Calculated properties

compound & case & method & remark & result \\
\hline
the gas-phase ligand exchange AlF3 + BCl3 → AlClF2 + BCl2F & - & r²SCAN-D4//ωB97X-D3(BJ) & not checked against measurements & ΔH$_{r}$(T = 298 K) -38.7 kJ/mol \\
gas-phase reaction Sc(OEt)3 → Sc(OH)(OEt)2 + C2H4 & - & ωB97M-V//PBE0-D3(BJ) & not checked against measurements & 298 K reaction enthalpy 58.7 kJ/mol; free energy change ΔG for the reaction at 298 K, 1 bar 11 kJ/mol; free energy change ΔG for the reaction at 500 K, 1 bar -24 kJ/mol; free energy change ΔG for the reaction at 700 K, 1 bar -60 kJ/mol \\
gas-phase reaction BH3 + H2S → BH2(SH) + H2 & - & r²SCAN-D4//PBE0-D3(BJ) & not checked against measurements & 298 K reaction enthalpy -99.1 kJ/mol \\
gas-phase silylation Cu(acac)2 + SiH4 → Cu(SiH3)(acac) + Hacac & Hacac: acetylacetone (enol), acac: acetylacetonate & ωB97M-V//ωB97X-D3(BJ) & not checked against measurements & ΔH$_{r}$(T = 298 K) 124.0 kJ/mol; reaction free energy ΔG at 100 °C and 1 bar 99.8 kJ/mol; reaction free energy ΔG at 200 °C and 1 bar 93.2 kJ/mol; reaction free energy ΔG at 300 °C and 1 bar 86.5 kJ/mol; reaction free energy ΔG at 400 °C and 1 bar 79.9 kJ/mol \\
gas-phase reaction Al(CH3CH(CH2)CH3)F2 → Al(CH3CH(CH2)CH3)F + F & - & RPBE//PBE0-D3(BJ) & not checked against measurements & ΔH$_{r}$(T = 298 K) 621.4 kJ/mol \\
the gas-phase oxygen transfer Ir(acac)(CO)2 + N2O → IrO(acac)(CO)2 + N2 & acac: acetylacetonate & PBE0-D3(BJ)//ωB97X-D3(BJ) & the same calculation in ωB97M-V missed its lab check on transition metals' reaction enthalpies & ΔH$_{r}$(T = 298 K) 57.0 kJ/mol \\
gas-phase reaction SiMe3(NMe2) + H2O → SiMe3(OH) + HNMe2 & - & PBE0-D3(BJ) & not checked against measurements & 298 K reaction enthalpy -42.0 kJ/mol; ΔrS(298 K, 1 bar) 22 J/(mol K) \\
the gas-phase reaction IrO2 → IrO + O & - & RPBE//PBE0-D3(BJ) & not checked against measurements; spin-orbit coupling is treated only roughly & ΔH$_{r}$(T = 298 K) 565.8 kJ/mol \\
gas-phase reaction W(NtBu)2(OtBu)2 → W(NtBu)2(OH)(OtBu) + Me2C=CH2 & - & PBE0-D3(BJ) & not checked against measurements & 298 K reaction enthalpy 81.5 kJ/mol; ΔrS(298 K, 1 bar) 200 J/(mol K) \\
the gas-phase reaction Rh(acac)(cod) → Rh(cod) + acac & acac: acetylacetonate, cod: 1,5-cyclooctadiene & CCSD(T)//PBE0-D3(BJ) & not checked against measurements & ΔH$_{r}$(T = 298 K) 435.0 kJ/mol \\
gas-phase reaction Te(iPr)2 + NH3 → Te(iPr)(NH2) + C3H8 & - & r²SCAN-D4//PBE0-D3(BJ) & not checked against measurements & 298 K reaction enthalpy 19.0 kJ/mol \\
gas-phase reaction AlCl2(NHtBu) → AlCl2(NH2) + Me2C=CH2 & - & ωB97M-V//PBE0-D3(BJ) & not checked against measurements & 298 K reaction enthalpy 58.4 kJ/mol; free energy change ΔG for the reaction at 298 K, 1 bar 4 kJ/mol; free energy change ΔG for the reaction at 500 K, 1 bar -35 kJ/mol; free energy change ΔG for the reaction at 700 K, 1 bar -74 kJ/mol \\
the gas-phase reaction CH3NCH2 → CH2NCH2 + H & - & ωB97M-V//PBE0-D3(BJ) & not checked against measurements & ΔH$_{r}$(T = 298 K) 366.8 kJ/mol \\
gas-phase abstraction Ru(dmbd)(CO)3 + H → Ru(CH3C(CH2)C(CH2)CH2)(CO)3 + H2 & dmbd: 2,3-dimethylbutadiene & r²SCAN-D4//ωB97X-D3(BJ) & the same calculation in ωB97M-V missed its lab check on transition metals' reaction enthalpies & ΔH$_{r}$(T = 298 K) -61.2 kJ/mol \\
gas-phase reaction Al(CH3)Cl2 → AlCl2 + CH3 & - & CCSD(T)//PBE0-D3(BJ) & not checked against measurements & ΔH$_{r}$(T = 298 K) 348.4 kJ/mol \\
gas-phase reaction Y(NiPr2)3 → Y(NHiPr)(NiPr2)2 + propene & - & PBE0-D3(BJ) & not checked against measurements & 298 K reaction enthalpy 91.0 kJ/mol; ΔrS(298 K, 1 bar) 205 J/(mol K) \\